Calculated properties

According to MACE-MPA-0 (machine-learned potential), tetragonal Fe2Co2PtAu3 [P4mm] has a mean atomic volume of 14.8 Å³/atom.